CaRuBN [P4/nmm], (100) surface, 5.4 Å film by HSE06 (remark: doubtful: it includes the strain energy of another functional's geometry) → E_surf 1.65 J/m^2
Ti2TaNbC4 [P4mm], (110) surface, 8.8 Å film by MACE-MPA-0 (machine-learned potential) → E_surf 1.97 J/m^2